First-principles data

Calculations on monoclinic PtSnS2Se in C2/m with rVV10 yield a mean distance from the Sn site to its 4 nearest neighbours of 2.507 Å. Calculations on SnCO2Cl in C2/m with r2SCAN yield a mean distance from the Sn site to its 4 nearest neighbours of 2.536 Å.